Calculated properties

Q: What does r2SCAN give for interstitial Cl at the 30° Shockley partial in Ge (Fd-3m) (Burgers vector 1/6⟨112⟩, line along ⟨110⟩, glide plane (111), core structure: glide set, with its core atoms paired along the line, one defect per 16.1 Å of line)?
A: The Cl nearest-neighbour distance at the dislocation core (q = -1) is 2.71 Å, the Löwdin charge on Cl at the dislocation core in charge state -1 is -0.39 e, the distance from the dislocation core center to the most stable site, q = -1 is 0.1 Å and the excess Voronoi volume of its most stable site in the clean dislocation core, for charge state -1 is 3.5 %.

Q: What does PBEsol give for chlorine interstitial at an ⟨a⟩ edge dislocation with (0001) glide plane in Ru (P6$_{3}$/mmc) (b = 1/3⟨11-20⟩, ξ ∥ ⟨1-100⟩, gliding on (0001), periodic images of the defect 9.3 Å apart along the line)?
A: The d$_{NN}$(Cl) at the dislocation core is 2.23 Å, the Löwdin atomic charge of Cl at the dislocation core is 0.26 e, the core-centre distance of the minimum-energy site is 2.3 Å and the excess Voronoi volume of its most stable site in the clean dislocation core is 7.3 %.

Task: estimate the PBEsol result for chlorine interstitial at a 71° mixed dislocation with Burgers vector b = 1/2⟨111⟩ in W (Im$\bar{3}$m) (1/2⟨111⟩(110) slip system, dislocation line along ⟨111⟩, one defect every 8.2 Å along the dislocation).
Answer: d$_{NN}$(Cl) at the dislocation core 2.28 Å, Löwdin atomic charge of Cl at the dislocation core 0.37 e, core-centre distance of the minimum-energy site 1.6 Å and excess Voronoi volume of its most stable site in the clean dislocation core 7.0 %